r2SCAN+U+rVV10 gives CrXeF6 in P21/c a dE_g/dP of -40.9 meV/GPa, a calculated dE_g/d ln V of 0.65 eV, a calculated change in the smallest direct energy gap per unit volumetric strain of 0.61 eV, a log-log slope of magnetic moment versus volume of 0.02 and a bulk modulus (K) of 15.9 GPa.
DFT (r2SCAN) predicts that CdCu3O12Ti4 in Im-3, No. 204 has a dE_g/dP of -0.8 meV/GPa, a calculated dE_g/d ln V of 0.19 eV, a calculated change in the smallest direct energy gap per unit volumetric strain of 0.29 eV, a log-log slope of magnetic moment versus volume of 0.23 and a bulk modulus (K) of 232 GPa.
DFT (r2SCAN) predicts that thortveitite-type cadmium pyrovanadate has a dE_g/dP of -7.7 meV/GPa, a calculated dE_g/d ln V of 0.71 eV, a calculated change in the smallest direct energy gap per unit volumetric strain of -0.07 eV and a bulk modulus (K) of 92.0 GPa.
DFT (r2SCAN) gives LiPr2OsO6 in P21/c (remark: 4f levels left out; 4f moments left out) a dE_g/dP of -18.5 meV/GPa, a calculated dE_g/d ln V of 2.10 eV, a calculated change in the smallest direct energy gap per unit volumetric strain of 2.10 eV, a log-log slope of magnetic moment versus volume of 0.14 and a bulk modulus (K) of 114 GPa.